BiPtAc2Sb (No. 187)
functional: r2SCAN+D4
computed band gap: 0.0 eV

CaGeP (No. 11)
functional: r2SCAN meta-GGA
computed band gap: 0.1 eV

TiGeF6 (No. 198), start: r²SCAN
functional: GW (G₀W₀@r2SCAN)
computed band gap: 7.4 eV

CoMnB2 (No. 38)
functional: r2SCAN meta-GGA
computed band gap: 0.0 eV

Sn4Sc3B (No. 162)
functional: r2SCAN meta-GGA
computed band gap: 0.0 eV

TiSi2N4 (No. 62)
functional: r2SCAN meta-GGA
computed band gap: 2.5 eV

ordered NaCd0.5Zn0.5Br2 (No. 121)
functional: GW (G₀W₀@HSE06)
computed band gap: 3.9 eV

SnNiTe3 (No. 143)
functional: r2SCAN+rVV10
computed band gap: 0.0 eV

Ag2SeO4 (No. 227)
functional: r2SCAN meta-GGA
computed band gap: 0.8 eV

NdNiO2 (P4/mmm)
functional: r2SCAN meta-GGA
remark: 4f levels left out
computed band gap: 0.0 eV

ordered Ba0.875Sr0.125TiO3 (No. 107)
functional: HSE06 hybrid DFT
computed band gap: 3.4 eV

SmK3Sb2 (No. 72)
functional: r2SCAN+rVV10
remark: 4f levels left out
computed band gap: 1.4 eV